Computed values

| formula | symmetry | case | method | remark | change in fault energy per 1% of sites, estimated for a dilute random solid solution [mJ/m²] |
|---|---|---|---|---|---|
| cubic platinum | Fm3̄m, No. 225 | vanadium on a platinum site at a coherent twin boundary (CTB) on (111) | r2SCAN | this method missed its lab check; the reference site may not be converged | -2.4 |